Simulation summary

ωB97M-V//ωB97X-D3(BJ) run on fragmentation of gas-phase Fe(CO)4(OH2)⁺ to CO⁺ and neutral Fe(CO)3(OH2) (remark: not checked against measurements; the double hybrid and the other functionals disagree) finished: dissociation energy at 0 K = 8.63 eV